Simulation summary

Ir5 Sr1 [P6/mmm]
functional: BEEF-vdW
elastic tensor component C33: 401.0 GPa
elastic tensor component C44: 73.26 GPa
ν (Hill average): 0.327
longitudinal sound velocity v_l (polycrystalline): 4.252 km/s
transverse sound velocity v_t of the polycrystalline aggregate: 2.155 km/s
Debye temperature from elastic constants: 272.4 K

Cu2 Ge2 Mg1 Sr1 [P-3m1]
functional: PBEsol
elastic tensor component C33: 98.91 GPa
elastic tensor component C44: 38.11 GPa
ħω_p (directional average): 4.774 eV
intraband plasma frequency ω_p (E ∥ ab): 4.994 eV
ħω_p,c: 4.300 eV
mean ρ_0 × λ over crystal directions: 14.34 10⁻¹⁶ Ω m²